DFT results

TiNbCuRuAl4 (Pmm2, No. 25), periodic 1/1 multilayer by revPBE → heat of formation -0.31 eV atom⁻¹
Mg3Sb2As2P2 (P-42m), 2 + 2 superlattice by DFT-PBEsol → heat of formation -0.09 eV atom⁻¹
AgCuIn2Se2S2 (C2), 1 + 1 superlattice by AM05 → heat of formation -0.39 eV atom⁻¹
WSeTe, isolated sheet by rSCAN (remark: doubtful: it includes the strain energy of another functional's geometry) → heat of formation -0.30 eV atom⁻¹
WGeSi (I4mm, No. 107) by DFT (LDA) → heat of formation -0.21 eV atom⁻¹
Co2PdPtNi4 (P2/m, No. 10), periodic 1/1 multilayer by PET-OMat-S (machine-learned potential) → heat of formation 0.02 eV atom⁻¹
PdCl2 (R-3m) by rev-vdW-DF2 → heat of formation -0.37 eV atom⁻¹ [observed: PdCl2 (phase not stated): formation enthalpy = -172 kJ/mol, or -0.594 eV/atom]
FeCoB2 (Pmn21, No. 31) by SevenNet-0 (machine-learned potential) → heat of formation -0.41 eV atom⁻¹
VNbN2 (P-6m2, No. 187) by AM05 → heat of formation -1.45 eV atom⁻¹
SiGeO4 (F-43m, No. 216) by DFT-PBEsol → heat of formation -2.22 eV atom⁻¹
YSc2N3 (P-3m1) by DFT-PBE → heat of formation -1.82 eV atom⁻¹
KLaHfTiO6 (Pmm2, No. 25), periodic 2/2 multilayer by DFT-PBE (remark: doubtful: it includes the strain energy of another functional's geometry) → heat of formation -3.11 eV atom⁻¹